Calculations on a neutral Nb vacancy defect in CoNb4P in No. 124 (24-atom simulation cell, with respect to the elemental phases) with GGA-PBE yield a formation energy of 3.00 eV.